r2SCAN run on tetragonal (P42/nmc) Hf0.5Zr0.5O2 with Gd on 6.25% of the cation sites and compensating vacancies on 1.56% of the O sites, clamped to the polar phase's (111) plane at +3% biaxial strain, in its own lowest orientation, one quasi-random Hf15Zr15Gd2O63 cell (remark: not checked against measurements; the tetragonal cell is distorted, and is tetragonal only on average; 4f levels left out) finished: calculated electronic band gap (counting any defect levels) = 4.33 eV
HSE06 run on polar o-ZrO₂ with 18.8% of the cations replaced by Sn, fully relaxed, single Zr₂₆Sn₆O₆₄ SQS (remark: not checked against measurements) finished: calculated electronic band gap (counting any defect levels) = 5.36 eV
HSE06 on r²SCAN+rVV10 geometries run on wz-AlN:Ca,Ta with 4.17% Ca and 2.08% Ta as percentages of all cation sites, fully relaxed, single Al₄₅Ca₂TaN₄₈ SQS (remark: this method missed its lab check) finished: calculated electronic band gap (counting any defect levels) = 4.03 eV
HSE06 on r²SCAN+rVV10 geometries run on wurtzite-type Al₀.₆₇Sc₀.₃₃N with boron substituted on 16.7% of the cation sites, 0 GPa, one Al₂₄Sc₁₆B₈N₄₈ quasirandom supercell, spatially uniform +P to −P switching through P6_3/mmc finished: calculated electronic band gap (at the transition state) = 2.21 eV
HSE06 on r²SCAN+rVV10 geometries run on antipolar orthorhombic (Pbca) ZrO2 with Sr on 6.25% of the cation sites and compensating vacancies on 3.12% of the O sites, stress-free, one quasi-random Zr30Sr2O62 cell (remark: not checked against measurements) finished: calculated electronic band gap (counting any defect levels) = 5.26 eV
HSE06 on r²SCAN+rVV10 geometries run on layered hexagonal (held flat) AlN with In on 8.33% of the cation sites, clamped to the wurtzite phase's (0001) plane at -3% biaxial strain, one quasi-random Al44In4N48 cell (remark: this method missed its lab check) finished: calculated electronic band gap (counting any defect levels) = 4.04 eV
HSE06 on r²SCAN+rVV10 geometries run on antipolar orthorhombic ZrO₂ (space group Pbca) in which yttrium and titanium substitute for 12.5% and 6.25% of the cations, respectively, and 3.12% of the oxygen sites are left empty to compensate, fully relaxed, single Zr₂₆Y₄Ti₂O₆₂ SQS (remark: not checked against measurements) finished: calculated electronic band gap (counting any defect levels) = 4.48 eV
r²SCAN+rVV10 run on h-BN-like AlN with 33.3% Sc substitution on the cation sublattice, layers constrained to be planar, wz (0001) in-plane lattice, ε∥ = -1%, 1 SQS, Al₃₂Sc₁₆N₄₈ (remark: the same calculation in HSE06 missed its lab check) finished: calculated electronic band gap (counting any defect levels) = 1.73 eV
HSE06 on r²SCAN+rVV10 geometries run on tetragonal (P42/nmc) Hf0.5Zr0.5O2, clamped to the polar phase's (101) plane at +1% biaxial strain, in its own lowest orientation, one quasi-random Hf16Zr16O64 cell (remark: not checked against measurements) finished: calculated electronic band gap = 5.94 eV
r2SCAN run on antipolar orthorhombic (Pbca) ZrO2 with Ga on 6.25% of the cation sites and Nb on 6.25% of the cation sites, stress-free, one quasi-random Zr28Ga2Nb2O64 cell (remark: not checked against measurements) finished: calculated electronic band gap (counting any defect levels) = 3.57 eV
HSE06 on r²SCAN+rVV10 geometries run on wz-GaN:Mg,Si with 8.33% Mg and 8.33% Si as percentages of all cation sites, (0001) film, equibiaxial strain -2%, one SQS realization, cell contents Ga₄₀Mg₄Si₄N₄₈ (remark: this method missed its lab check) finished: calculated electronic band gap (counting any defect levels) = 3.22 eV
HSE06 on r²SCAN+rVV10 geometries run on polar orthorhombic (Pca21) Hf0.5Zr0.5O2 with Ge on 6.25% of the cation sites, clamped to the polar phase's (111) plane at -2% biaxial strain, in its own lowest orientation, one quasi-random Hf15Zr15Ge2O64 cell (remark: not checked against measurements) finished: calculated electronic band gap (counting any defect levels) = 5.57 eV
HSE06 on r²SCAN+rVV10 geometries run on monolayer NbOBr₂ in the NbOI₂ structure, ε_biaxial = -2%, optimised from a polar initial guess (remark: not checked against measurements; it has no polar well) finished: calculated electronic band gap = 1.83 eV
HSE06 on r²SCAN+rVV10 geometries run on gadolinium-doped ZrO₂, monoclinic P21/c polymorph, 6.25% cation-site substitution, 1.56% of O sites vacant as compensation, in-plane lattice fixed to the polar phase's (001) plane at -2% biaxial strain, most stable orientation of this phase, one Zr₃₀Gd₂O₆₃ special quasirandom structure (remark: not checked against measurements; 4f levels left out) finished: calculated electronic band gap (counting any defect levels) = 5.25 eV
LDA run on rock salt-type GaN:Er (25% of cations), fully relaxed, single Ga₃₆Er₁₂N₄₈ SQS (remark: the same calculation in HSE06 missed its lab check; 4f levels left out) finished: calculated electronic band gap (counting any defect levels) = 1.76 eV
HSE06 on r²SCAN+rVV10 geometries run on antipolar orthorhombic (Pbca) Hf₀.₅Zr₀.₅O₂ doped with 6.25 cat.% Al, charge-compensated by oxygen vacancies on 1.56% of the O sites, in-plane lattice fixed to the polar phase's (111) plane at 0% biaxial strain, most stable orientation of this phase, one Hf₁₅Zr₁₅Al₂O₆₃ special quasirandom structure (remark: not checked against measurements) finished: calculated electronic band gap (counting any defect levels) = 5.34 eV